DFT results

1. bare TiN(100), reaction [C5H7O2]* + Mo(cht)(CO)3 → [C5H7O2]Mo(cht)(CO)2* + CO (Mo(cht)(CO)3 = tricarbonyl(cycloheptatriene)molybdenum) at a full inhibitor layer of acetylacetone (enol) (bound by Hacac → C5H7O2* + ½ H2; 3.4 per nm²), 1.78 nm² cell, gas at 10 Pa: transition-state theory on rev-vdW-DF2//r2SCAN+rVV10 (remark: not checked against measurements; from a constrained structure, not a true saddle; its electronic state is in doubt; the final products' energy is unknown; with estimated vibrations) log10 of the net rate per site in s⁻¹, ignoring competing reactions (150 °C) -62.2, log10 of the net rate per site in s⁻¹, ignoring competing reactions (250 °C) -51.0, log10 of the net rate per site in s⁻¹, ignoring competing reactions (350 °C) -43.3
2. bare W(110) slab, reaction MoO2Cl2 → MoOCl2* + O* at a full inhibitor layer of butanethiol (bound by BuSH → C4H9S* + ½ H2; 6.1 per nm²), less one molecule per cell,, 1.48 nm² cell, gas at 10 Pa: transition-state theory on optB88-vdW//r2SCAN+rVV10 (remark: not checked against measurements; from a constrained structure, not a true saddle; the adsorbed precursor is ionized, so this holds only at about one per cell; the rate leaves out the wait in a deeper state, so may be far too fast; the reference layer relaxed to a lower form; the top may be a constrained point on the way into the layer; with estimated vibrations) log10 of the net rate per site in s⁻¹, ignoring competing reactions (250 °C) 4.2, log10 of the net rate per site in s⁻¹, ignoring competing reactions (400 °C) 3.9, log10 of the net rate per site in s⁻¹, ignoring competing reactions (550 °C) 3.4
3. ruthenium (0001) surface with an ordered (2×2) oxygen adlayer in hcp hollows at 1/4 monolayer coverage, reaction MoO2Cl2 → MoO2Cl* + Cl* at a full inhibitor layer of butanethiol (bound by BuSH → C4H9S* + ½ H2; 5.7 per nm²), 1.76 nm² cell, gas at 10 Pa: transition-state theory on optB88-vdW//r2SCAN+rVV10 (remark: not checked against measurements; from a constrained structure, not a true saddle; the inhibitors move aside, over an unknown barrier; the product can fall back, so it assumes a further step that takes 1 s; the top may be a constrained point on the way into the layer; with estimated vibrations) log10 of the net rate per site in s⁻¹, ignoring competing reactions (250 °C) -23.6, log10 of the net rate per site in s⁻¹, ignoring competing reactions (400 °C) -21.3, log10 of the net rate per site in s⁻¹, ignoring competing reactions (550 °C) -19.8
4. amorphous HfO2 (6.7 OH per nm²) after chemisorption of Ru(C6H6)(chd) as O-Ru(C6H6)(chd·H)* at O-H* sites, with no ligand released, reaction Ru(C6H6)(chd·H)* + H2 → RuH(C6H6)* + chd·H2, 1.19 nm² cell, gas at 10 Pa: transition-state theory on HSE06-D3(BJ)//r2SCAN+rVV10 (remark: not checked against measurements; a lower path may exist; one patch of a glass that a learned potential made; other bonds change too) log10 of the net rate per site in s⁻¹, ignoring competing reactions (150 °C) -3.4, log10 of the net rate per site in s⁻¹, ignoring competing reactions (250 °C) -2.1, log10 of the net rate per site in s⁻¹, ignoring competing reactions (350 °C) -1.2, log10 of the net rate per site in s⁻¹, ignoring competing reactions (450 °C) -0.6
5. bare Mo(110), reaction Ta(NtBu)(NMe2)3 → C10H26N4Ta* + H* (by C-H scission; Ta(NtBu)(NMe2)3 = (tert-butylimido)tris(dimethylamido)tantalum) at a full inhibitor layer of butanethiol (bound by BuSH → C4H9S* + ½ H2; 5.9 per nm²), 1.54 nm² cell, gas at 10 Pa: transition-state theory on optB88-vdW//r2SCAN+rVV10 (remark: not checked against measurements; from a constrained structure, not a true saddle; the final products' energy is unknown; the inhibitors move aside, over an unknown barrier; with estimated vibrations) log10 of the net rate per site in s⁻¹, ignoring competing reactions (150 °C) -76.1, log10 of the net rate per site in s⁻¹, ignoring competing reactions (250 °C) -62.8, log10 of the net rate per site in s⁻¹, ignoring competing reactions (350 °C) -53.7
6. amorphous WO3 with 4.1 OH per nm² (a model of tungsten's native oxide), reaction O-H* + MoCl5 → O-MoCl4* + HCl at a full inhibitor layer of ethanol (bound by EtOH + OH* → C2H5O* + H2O; 3.4 per nm²), less one molecule per cell,, 1.46 nm² cell, gas at 10 Pa: transition-state theory on optB88-vdW//r2SCAN+rVV10 (remark: not checked against measurements; a lower path may exist; from a constrained structure, not a true saddle; one patch of a glass that a learned potential made; the products lie above the transition state; with estimated vibrations) log10 of the net rate per site in s⁻¹, ignoring competing reactions (250 °C) -2.4, log10 of the net rate per site in s⁻¹, ignoring competing reactions (400 °C) -1.4, log10 of the net rate per site in s⁻¹, ignoring competing reactions (550 °C) -0.8
7. SiOCH model surface of methylated a-SiO2 (2.8 Si-CH3/nm², 1.4 OH/nm²), reaction O-H* + Si(NCO)4 → O-Si(NCO)3* + HNCO, 1.45 nm² cell, gas at 10 Pa: transition-state theory on rev-vdW-DF2//r2SCAN+rVV10 (remark: this method missed its lab check on sticking probabilities; one patch of a glass that a learned potential made; the slab may have a lower form) log10 of the net rate per site in s⁻¹, ignoring competing reactions (150 °C) -9.6, log10 of the net rate per site in s⁻¹, ignoring competing reactions (250 °C) -8.3, log10 of the net rate per site in s⁻¹, ignoring competing reactions (350 °C) -7.4, log10 of the net rate per site in s⁻¹, ignoring competing reactions (450 °C) -6.8
8. bare Cu(111) slab, reaction [C2H5O]* + Hf(NMe2)4 → NMe2* + [C2H5O]Hf(NMe2)3 (Hf(NMe2)4 = tetrakis(dimethylamido)hafnium) at a full inhibitor layer of ethanol (bound by EtOH → C2H5O* + ½ H2; 4.7 per nm²), 1.48 nm² cell, gas at 10 Pa: transition-state theory on r2SCAN+rVV10 (remark: not checked against measurements; from a constrained structure, not a true saddle; the separated products may be too high; the top may be a constrained point on the way into the layer; with estimated vibrations) log10 of the net rate per site in s⁻¹, ignoring competing reactions (150 °C) -7.1, log10 of the net rate per site in s⁻¹, ignoring competing reactions (250 °C) -6.7, log10 of the net rate per site in s⁻¹, ignoring competing reactions (350 °C) -6.5
9. amorphous Al2O3 with 7.2 OH per nm², reaction O-H* + MoO2(acac)2 → O-MoO2(acac)* + Hacac (MoO2(acac)2 = bis(acetylacetonato)dioxomolybdenum) at a full inhibitor layer of (dimethylamino)trimethylsilane (bound by SiMe3(NMe2) + H* → SiC3H9* + C2H7N; 2.7 per nm²), less one molecule per cell,, 1.11 nm² cell, gas at 10 Pa: transition-state theory on ωB97M-V//r2SCAN+rVV10 (remark: not checked against measurements; crowded by its periodic images; one patch of a glass that a learned potential made; the slab has a lower form; with estimated vibrations) log10 of the net rate per site in s⁻¹, ignoring competing reactions (150 °C) 1.1, log10 of the net rate per site in s⁻¹, ignoring competing reactions (250 °C) 1.9, log10 of the net rate per site in s⁻¹, ignoring competing reactions (350 °C) 1.0